DFT results

compound; space group; case; theory; result
Hf3CN2; P-3m1; +1% [0001] uniaxial strain; optB88-vdW; density of states within about 0.2 eV of the Fermi level 0.259 states/eV per atom
TiAl; R-3m; -; DFT-PBE; "density of states within about 0.2 eV of the Fermi level 1.109 states/eV per atom; mean Fermi velocity 2.766 10⁵ m/s"